According to r2SCAN+rVV10, In2LaSb2 (Cmcm, no. 63) has an ε_1 at 633 nm of 2.3 and an ε″(633 nm) of 25. At the r2SCAN level, BN4Zr5 (I4/m, no. 87) shows an ε_1 at 633 nm of -2.4 and an ε″(633 nm) of 5.2. According to r2SCAN, CaMg9Ag3 (C2/m) has an ε_1 at 633 nm of -17 and an ε″(633 nm) of 12. According to r2SCAN, AuCuGa (Ama2, no. 40) has an ε_1 at 633 nm of -14 and an ε″(633 nm) of 17. According to r2SCAN, Al2LaNi4Y2 (C2/m, no. 12) has an ε_1 at 633 nm of -4.7 and an ε″(633 nm) of 17. According to r2SCAN, CmSi2 (I4_1/amd, no. 141) has an ε_1 at 633 nm of -5.5 and an ε″(633 nm) of 18. At the r2SCAN level, AsCrMn (P4/nmm, no. 129) shows an ε_1 at 633 nm of 7.4 and an ε″(633 nm) of 16. At the r2SCAN level, Y3Cu2Ag (P4/mmm) shows an ε_1 at 633 nm of -3.5 and an ε″(633 nm) of 6.4. At the r2SCAN level, Sc4MgCu2Ag (R-3m) shows an ε_1 at 633 nm of -1.0 and an ε″(633 nm) of 11. According to r2SCAN, Mg4YZn (Pmma, no. 51) has an ε_1 at 633 nm of -16 and an ε″(633 nm) of 23. At the r2SCAN level, InIr2Mg2 (Immm, no. 71) shows an ε_1 at 633 nm of -1.4 and an ε″(633 nm) of 21. According to r2SCAN, WPd6Ga (P4/mmm) has an ε_1 at 633 nm of 8.6 and an ε″(633 nm) of 36.